Simulation summary

We ran r2SCAN+rVV10 on the etch step (*O)(*Si)(*SiH)SiH + H2O2(g) → (*Si)(*SiH)SiH(OH) + *OOH (H2O2 breaking the Si-O back bond; O inserted in one of its back bonds) on H-terminated Si(100)-(2×1) (one H per dimer atom) (in-plane cell area of 1.18 nm²) and found that its shift in the out-of-plane dipole per cell relative to the pre-step surface (positive toward vacuum, after reaction and loss of any volatile product) is 0.23 e Å.
When the etch step (*O)3Ge(OH) + HF(g) + H2O(g) → (*O)3GeF + H2O(g) + H2O(g) (HF replacing OH, with H2O as the proton's relay; Ge in place of the reacting Si atom) on hydroxylated (101) face of α-cristobalite (SiO2) bearing 4.9 Q³ silanols per nm² (in-plane cell area of 1.63 nm²) is calculated with r2SCAN+rVV10, the shift in the out-of-plane dipole per cell relative to the pre-step surface (positive toward vacuum, after reaction and loss of any volatile product) is 0.00 e Å.